DFT results

Task: estimate the r²SCAN result for ZrSiC2 (space group R3m).
Answer: average volume per atom 13.4 Å3/atom

Task: estimate the PBE result for TiYSc2O6 (space group R32) (at 5 GPa).
Answer: average volume per atom 12.0 Å3/atom